DFT results

r²SCAN run on amorphous In-Ga-O with In:Ga = 1:2, O atom (bonded to 3 Ga; 2.89 Å from the defect) at an O vacancy holding one H (charge -1; as H on metal; the missing O was bonded to 3 Ga; nearest metals Ga at 1.6 Å, In at 2.2 Å, Ga at 2.3 Å, Ga at 2.9 Å and Ga at 3.4 Å) (remark: such values missed their lab check; a learned potential made the glass; metals trap two of the electrons, and in HSE06 such forms are almost never as stable as charge +1) finished: C_Q(¹⁷O) = 5.25 MHz, η_Q = 0.74
rev-vdW-DF2 run on clean AlAs(110), band of the skeletal bend at C bonded to As and three C (mixed with the rock of CH3 bonded to C; the lower in wavenumber of 2 such; 2 modes per cell) at the reacting site after the step AsH2C(CH3)3(g) → AsHC(CH3)3* + H* (at two bonded surface atoms (bare Al and bare As)), 1.4 nm² cell (remark: the product may have lower forms) finished: harmonic vibrational frequency (intensity-weighted average) = 376 1/cm
PBE0-D3(BJ)/SMD//B3LYP-D4 run on OH⁻-induced splitting of SiF₃-OSi(OH)₃ (SiO₂ model cluster) at its Si–O bond under aqueous conditions, etchant 1 mol dm⁻³, 1 additional explicit solvent water, associative mechanism (remark: this method missed its lab check; with so few waters the separated reactants lie too high, so the etchant seems too reactive) finished: product-complex free energy at 25 °C, referenced to the free reactants = -103.5 kJ mol⁻¹
r²SCAN run on amorphous In-Zn oxide (In:Zn = 1:5), In atom (bonded to 4 O; 3.35 Å from the defect) at an O vacancy holding one H (charge +1; as H on metal; the missing O was bonded to 2 In and 1 Zn; nearest metals Zn at 2.0 Å, In at 2.1 Å, In at 2.5 Å, Zn at 2.8 Å and Zn at 3.2 Å) (remark: such values missed their lab check, which had only other elements; a learned potential made the glass) finished: C_Q(¹¹⁵In) = 200 MHz, η_Q = 0.51
r2SCAN ΔSCF on r2SCAN+rVV10 geometries run on hydroxylated α-cristobalite SiO₂(101) (single silanols, 4.9 OH/nm²), N atom (in C6H20N4Ta; bonded to 2 C and Ta; one of 2 alike) of the adsorbed product of the step O-Ta(NMe2)4* + NH3 → O-Ta(NH2)(NMe2)3* + HNMe2 (earlier: Ta(NMe2)5 binds at O-H and loses NMe2 as HNMe2), adsorbed at an areal density of 0.61/nm² (remark: its lab check passed, but had no case like this; the product may have lower forms) finished: N 1s core ionization energy (relative to the vacuum level of the surface with no adsorbate, calibrated using one experimental peak) = 403.67 eV
r2SCAN with HSE06 band edges + a polaron self-interaction correction run on rhombohedral YOF (space group R-3m), Ca on Y's site (remark: the host's gap may be too narrow; the carriers probably lie mostly on the host's atoms; this method missed its lab check) finished: (0/1-) thermodynamic transition level above the valence band edge = 1.55 eV, (0/1-) thermodynamic transition level below the conduction band edge = 5.08 eV
r²SCAN run on AlP (F-43m) with Be on 3.12% of the Al sites (7.6×10²⁰ cm⁻³), periodic array of neutral dopants, at the undoped r2SCAN lattice (remark: the same calculation in HSE06 missed its lab check) finished: relative change in the optical effective mass due to spin-orbit coupling for the undoped host at the same hole density in the rigid-band approximation = 5 %
r2SCAN+rVV10 run on a shorted capacitor of polar (Pca21) Hf0.5Zr0.5O2 (001) between Ti-ended TiN(111) electrodes, 8 cation planes thick, ordered alloy, rock-salt TiN strained to fit the film, abrupt single-domain model, polarization counted from cubic fluorite, with Al in place of the metal of the electrode's first plane at its top interface, at the top electrode (remark: this method missed its lab check; electrons in the film probably pin an interface's barrier; includes any change in the interface's bonding) finished: switching-induced shift of the electron injection barrier (P away from minus toward the electrode) = 0.54 eV
DD-r2SCAN + one-dimensional multiphonon theory with HSE06 coupling run on ceria (CeO₂), Sc_Ce, total magnetic moment 1 μB for q = 0 and 0 μB for q = -1 (remark: from an extrapolated curve; near or past the s-wave limit, so it only shows fast capture; such values missed their lab check badly, and real capture can be far faster) finished: direct non-radiative multiphonon capture cross-section for holes at 300 K, defect initially in charge state -1 = 7.1e-14 cm²
B3LYP-D4/C-PCM run on the aqueous oxidation of the Zn-Te bond of Zn(OH)(H2O)2-TeH (a cluster model of ZnTe) by Br2, 3 further explicit waters, etchant at 1 mol/L, multistep oxidation (remark: this method missed its lab check; the metal has fewer neighbors than in many solids, so may react far more easily than its film; the metal may hold too few waters; ωB97M-V's barriers on metals are below measured ones) finished: ΔG(lower → upper point) at T = 25 °C using the barrier-determining pair from ωB97M-V = 2.3 kJ mol⁻¹
r²SCAN run on H interstitial near the interfaces of ZrO₂ on SiO₂ on Si(001), 1.3 Å into the amorphous SiO2 from interface 1, the upper (001) face of Si against SiO2, bonded to 1 O at charge +1, bonded to 1 Si at charge -1 (remark: one site in one model; shallow levels aren't counted; its rebonding leaves an atom further out short of a bond; its depth differs with its charge) finished: stable charge state at the Si VBM = 1 e, equilibrium charge state at E_F = E_C in Si = -1 e
transition-state theory on HSE06-D3(BJ)//r2SCAN+rVV10 run on (0001)-oriented beta-Si₃N₄ with surface concentrations of 6.0 NH₂/nm2 and 6.0 NH/nm2, reaction N-GaMe2* + NH3 + NH3 → N-GaMe(NH2)* + CH4 + NH3 (co-reactant's ligand exchange; following N-H* + GaMe3 → N-GaMe2* + CH4; the grafted Ga is bonded to one N and one NH2 of the surface), computational cell spanning 1.50 nm^2 (remark: r2SCAN+rVV10 missed its lab check on barriers) finished: base-10 logarithm of the forward reaction rate constant (s⁻¹) from the adsorbed complex at 100 °C = -11.6, base-10 logarithm of the forward reaction rate constant (s⁻¹) from the adsorbed complex at 200 °C = -6.9, base-10 logarithm of the forward reaction rate constant (s⁻¹) from the adsorbed complex at 300 °C = -3.8, base-10 logarithm of the forward reaction rate constant (s⁻¹) from the adsorbed complex at 400 °C = -1.6
LAK ΔSCF on r2SCAN geometries run on monoclinic HfO2(010) between Pt(111) electrodes, O atom (bonded to 3 Hf at 1.99 to 2.16 Å; 2.7 Å from the defect's centre; 4.4 Å into the monoclinic HfO2(010) from the electrode's outer plane) at H on O's site (1.7 Å into the monoclinic HfO2(010) from the electrode's outer plane) in a stack (remark: atoms' shifts narrowly missed their lab check; one small model of the interface; the oxide's binding energies are probably too high) finished: O 1s XPS peak position in binding energy (E_F = 0, calibrated to one measured peak) = 530.18 eV
r2SCAN with HSE06 band edges run on Hf1 O4 Zr1 (space group P2₁), Zn_Hf, ordered alloy finished: ZPL energy for electron capture by the +2 charge state = 4.29 eV, Franck–Condon relaxation energy on electron trapping by the +2 charge state = 2.96 eV, emission bandwidth at 300 K for electron capture by a center of charge +2 = 1.15 eV
r2SCAN+rVV10//rev-vdW-DF2 run on conversion of Ta(CH₃O)₄(NH)* to Ta(CH₃OH)(CH₃O)₃N* on N-terminated ε-TaN(101̄1) (remark: this method puts whole depositions too far uphill) finished: ΔE_rxn (species adsorbed separately) = 0.53 eV
ωB97X-D3(BJ) run on product complex (PC) of the gas-phase silylation reaction Mo(N(CH₃)₂)4 + SiH₂Cl₂ → Mo(N(CH₃)₂)3(SiHCl₂) + HN(CH₃)₂, total electron spin 0 finished: entropy change from the isolated reactants at 298 K and 1 bar = -186.4 J/(mol K), Hirshfeld group charge Q of the atoms originating from the first reactant = 0.18 e